First-principles data

Sc₃AlSe₃S₃ (No. 146) | PBEsol | enthalpy of formation: -1.56 eV atom⁻¹
Zr₂MnCu intermetallic (No. 71), -3% biaxial strain in the (001) plane | r2SCAN | N(E) within ~0.4 eV of EF: 0.757 states/eV per atom | energy relative to the unstrained structure: 19.18 meV/atom | mean in-plane stress σ∥ (positive = tensile): -5.967 GPa
Sr₂Ca₂AsBiO (No. 107) | SevenNet-0+D3(BJ) (machine-learned potential) | elastic constant C44: 14.67 GPa | Poisson's ratio νH in the Hill approximation: 0.314 | polycrystalline P-wave velocity: 3.699 km s⁻¹ | isotropic aggregate VS: 1.925 km s⁻¹ | Debye temperature from elastic constants: 215.4 K
tungsten ruthenium nickel silicide (W₂RuNi₂Si₄) (No. 156) | r2SCAN | average volume per atom: 14.7 Å3/atom